* trigonal ordered Sc<sub>0.25</sub>Al<sub>0.75</sub>N (11-20) surface (P3m1), 6.4 Å film: SevenNet-0+D3(BJ) (machine-learned potential) γ<sub>surf</sub> 2.06 J/m2
* trigonal PdNiSi (11-20) surface (P3m1), 7.9 Å film: SevenNet-0 (machine-learned potential) γ<sub>surf</sub> 1.09 J/m2
* orthorhombic ordered Sc<sub>0.5</sub>Al<sub>0.5</sub>N (010) surface (Pmmn), 6.5 Å film: DFT-PBE (remark: doubtful: it includes the strain energy of another functional's geometry) γ<sub>surf</sub> 0.97 J/m2
* MnCoNi (P3m1), (11-20) surface, 4.9 Å film: MACE-MPA-0 (machine-learned potential) γ<sub>surf</sub> 2.33 J/m2
* monoclinic Co<sub>3</sub>Al<sub>4</sub> (001) surface (C2/m), 13.5 Å film: DFT-PBEsol γ<sub>surf</sub> 1.86 J/m2
* bcc indium metal (111) surface, 8.8 Å film: DFT-r2SCAN (remark: doubtful: it includes the strain energy of another functional's geometry) γ<sub>surf</sub> 0.36 J/m2 [measured: In (I4/mmm): mean surface energy 0.674 J/m² (high temperature, near melting point)]
* rhombohedral MnFe<sub>3</sub> (11-20) surface (R-3m), 3.6 Å film: PET-OMat-S (machine-learned potential) γ<sub>surf</sub> 2.61 J/m2
* Ni3Ti-type TiPd<sub>3</sub> (0001) surface, 4.5 Å film: PET-OMat-S (machine-learned potential) γ<sub>surf</sub> 1.48 J/m2
* PtPdGeSi (P21/m), (001) surface, 12.2 Å film: PET-MAD-S 1.6 (machine-learned potential) γ<sub>surf</sub> 1.09 J/m2
* Ni2GaAl (Fm-3m), (110) surface, 6.1 Å film: PET-MAD-S 1.6 (machine-learned potential) γ<sub>surf</sub> 1.46 J/m2
* PdPtF6 (R-3), (11-20) surface, 7.9 Å film: DFT-PBEsol (remark: doubtful: it includes the strain energy of another functional's geometry) γ<sub>surf</sub> 0.64 J/m2
* Co2Al5 (C2/m), (110) surface, 10.4 Å film: DFT (LDA) γ<sub>surf</sub> 2.00 J/m2